Calculated properties

vertical stack of GaSe-type monolayer GaTe (top) and polar monolayer α-In2Se3 (bottom), 1×1 on 1×1 cells, the polar layer strained to fit, the polar layer's dipole towards GaSe-type GaTe, which lies on its fourfold side by optB86b-vdW (remark: not checked against measurements) -> interlayer binding energy 19.35 meV/Å², interlayer spacing between the facing atomic planes 3.120 Å, electrostatic potential step (vacuum above minus below) 1.289 V
TiAl3 in I4/mmm by r2SCAN -> mean Bader charge of Ti 0.90 e, mean Bader charge of Al -0.30 e